DFT results

We ran r2SCAN+rVV10 on rev-vdW-DF2 geometries on an ordered monolayer of the thiol C11H25NS (R-SH → RS* + ½ H2, R = 11-aminoundecyl) on adsorbate-free Ni(111) surface (5.5 molecules/nm², 2 per cell) (remark: not checked against measurements; uncertain by about 0.2 μB) and found that its spin moment change Δm$_{s}$ of the FM slab on coating is -0.3 μB per molecule.